First-principles data

At the WC level, MgNi5 in No. 65 shows a net magnetic moment of 0.34 μB per atom.
At the LDA level, a two-dimensional structure of FeNiTe in No. 164 (1L) shows a net magnetic moment of 0.77 μB per atom.
At the r2SCAN level, the (100) surface of PuOCl in No. 129 (7.9 Å slab) shows a net magnetic moment of 1.67 μB per atom.
At the PBEsol+SOC level, RbNpCuS3 in No. 63 shows a net magnetic moment of 0.44 μB per atom.
According to r2SCAN, the (010) surface of CrCo2 in No. 63 (12.8 Å slab) (remark: doubtful) has a net magnetic moment of 0.34 μB per atom.
According to r2SCAN, the (11-20) surface of HCoOCl in P63mc (8.2 Å film) has a net magnetic moment of 0.75 μB per atom.
According to HISS, TiIr2RhAl4 in No. 166 (remark: not the ground state) has a net magnetic moment of 0.21 μB per atom.
According to HSE06, Ho2CP2O2 in No. 12 has a net magnetic moment of 1.14 μB per atom.
At the r2SCAN level, the (11-20) surface of IrRhCoNi in R3m (3.9 Å film) shows a net magnetic moment of 1.03 μB per atom.
According to r2SCAN, the (10-10) surface of MnHfSb2 in P-3m1 (10.3 Å film) has a net magnetic moment of 1.00 μB per atom.
At the optPBE-vdW level, MnRhCoSi in No. 216 shows a net magnetic moment of 1.25 μB per atom.
According to r2SCAN+rVV10, a sheet of VOBr2 in Immm (2 layers) has a net magnetic moment of 0.25 μB per atom.
According to PBEsol, the (010) surface of FeBi2SnO6 in No. 14 (6.0 Å slab) has a net magnetic moment of 0.40 μB per atom.
At the HSE06 level, Fe5Co3Pd2 in No. 123 shows a net magnetic moment of 2.21 μB per atom.
At the LDA level, a two-dimensional structure of MnAsSe4 in No. 12 (2-layer slab) shows a net magnetic moment of 0.37 μB per atom.
At the r2SCAN level, Co2Ni in No. 139 shows a net magnetic moment of 1.44 μB per atom.